DFT results

According to revTPSS, P_O in a sheet of NaOH (sodium hydroxide) (25% P substitution) (remark: doubtful) has a work function φ of 4.5 eV.